1. LaHf2Ir2 (I4/mmm), (100) surface, 6.7 Å film: PBEsol density of electronic states g(E) within roughly 0.2 eV on either side of the Fermi level 1.022 states/eV per atom
2. Al<sub>5</sub>Co<sub>3</sub>Ru<sub>2</sub> (P4/mmm), neutral Co vacancy (V<sub>Co</sub>) (14-fold site), 40-atom host supercell, chemical potentials taken from the elemental phases: SevenNet-0 (machine-learned potential) energy of formation 1.14 eV
3. 6H-silicon carbide, Ni dopant on a Si site (Ni<sub>Si</sub>) (site 3 of 3), 1 out of 24: r2SCAN lattice parameter along the a axis 3.078 Å, lattice constant c 15.16 Å, average of the 4 shortest interatomic distances from the doping site 1.957 Å, volumetric strain based on volume per atom 0.344 %
4. Sn<sub>3</sub>CdAt<sub>8</sub> (Pm): r2SCAN+rVV10 cell volume per atom 41.8 Å³ per atom
5. Ni<sub>2</sub>LiSi (Fm-3m), Sb dopant on a Si site (Sb<sub>Si</sub>), 1 out of 8: PBEsol substitution energy 1.20 eV
6. Al<sub>3</sub>Ni<sub>2</sub>IrY<sub>3</sub> (P-62m), (10-10) surface, 12.1 Å slab: r2SCAN work function 3.12 eV
7. Sc<sub>4</sub>Mg<sub>5</sub>Ca (P4/mmm), neutral Mg vacancy (V<sub>Mg</sub>) (site 3 of 3), periodic cell with 40 atoms: PBEsol density of electronic states g(E) within roughly 0.4 eV on either side of the Fermi level 1.139 states/eV per atom
8. Ag<sub>4</sub>CoFeSc<sub>6</sub> (Amm2): optB86b-vdW computed band gap 0.00 eV
9. PdCo<sub>2</sub>Fe<sub>3</sub> (P4/mmm): PET-OMat-S (machine-learned potential) isotropic shear modulus μ (Hill approximation) 68.65 GPa, Hill Young's modulus E<sub>H</sub> 181.9 GPa, second-order elastic constant C<sub>11</sub> 231.9 GPa, second-order elastic constant C<sub>12</sub> 126.8 GPa, second-order elastic constant C<sub>13</sub> 152.3 GPa, second-order elastic constant C<sub>33</sub> 239.0 GPa
10. PdLa<sub>4</sub>PSe<sub>2</sub> (P2/m): r2SCAN θ<sub>D</sub> from the mean sound velocity 231.4 K
11. FrRhF6 (R-3), (11-20) surface, 12.0 Å film: HSE06 (remark: doubtful: the cell isn't fully relaxed) EA 7.22 eV
12. Sn<sub>2</sub>Pb<sub>8</sub>Se<sub>3</sub>S<sub>3</sub>Te<sub>4</sub> (Amm2): PBEsol (remark: doubtful: the cell and its end members may not have kept one structure) mixing enthalpy with respect to I4mm Pb<sub>4</sub>SnSe<sub>3</sub>Te<sub>2</sub> and I4mm Pb<sub>4</sub>SnS<sub>3</sub>Te<sub>2</sub> 4.297 meV per atom
13. Sn<sub>6</sub>CuAu<sub>2</sub>Ni<sub>3</sub> (P-3m1): OFR2 density of electronic states g(E) within roughly 0.4 eV on either side of the Fermi level 0.437 states/eV per atom
14. rutile vanadium dioxide (P4<sub>2</sub>/mnm), (100) surface, 4.5 Å slab: PBEsol density of electronic states g(E) within roughly 0.2 eV on either side of the Fermi level 0.392 states/eV per atom, spin polarization around the Fermi energy 98.07 %, largest local magnetic moment (spin contribution) 0.764 Bohr magnetons
15. MgPd3In3 (R-3m), Ga substituting for In, 1 in 12: HSE06 density of electronic states g(E) within roughly 0.4 eV on either side of the Fermi level 0.329 states/eV per atom
16. ordered InP<sub>0.25</sub>As<sub>0.75</sub> (R-3m): EV93 density of electronic states g(E) within roughly 0.4 eV on either side of the Fermi level 0.465 states/eV per atom